DFT results

* N–Cl pair (neutral atoms, isolated), putative electronic ground state: scalar-relativistic r2SCAN HOMO level at 0.1 Å separation -2.96 eV, HOMO level at 0.125 Å separation -3.02 eV, HOMO level at 0.15 Å separation -1.60 eV, HOMO level at 0.2 Å separation -3.38 eV, HOMO level at 0.25 Å separation -4.64 eV, HOMO level at 0.3 Å separation -5.05 eV
* As–In pair (neutral atoms, isolated), putative electronic ground state: scalar-relativistic r2SCAN HOMO level at 1.3 Å separation -6.67 eV, HOMO level at 1.4 Å separation -6.46 eV, HOMO level at 1.5 Å separation -6.26 eV, HOMO level at 1.6 Å separation -6.07 eV, HOMO level at 1.8 Å separation -5.72 eV, HOMO level at 2 Å separation -5.30 eV
* Si–Re pair (neutral atoms, isolated), putative electronic ground state: scalar-relativistic r2SCAN HOMO level at 2 Å separation -5.30 eV
* He–Br pair (neutral atoms, isolated), putative electronic ground state: scalar-relativistic r2SCAN HOMO level at 1.3 Å separation -4.49 eV, HOMO level at 1.4 Å separation -5.41 eV, HOMO level at 1.5 Å separation -6.23 eV, HOMO level at 1.6 Å separation -6.93 eV, HOMO level at 1.8 Å separation -7.58 eV, HOMO level at 2 Å separation -7.62 eV